trigonal Ge₅SnS₅Se (space group No. 156) by HLE17 => calculated minimum direct band gap 0.550 eV
monoclinic C₁₀H₁₀Br₆IN₂P (space group No. 12), at p = 1 GPa by DD-r²SCANH => calculated minimum direct band gap 2.752 eV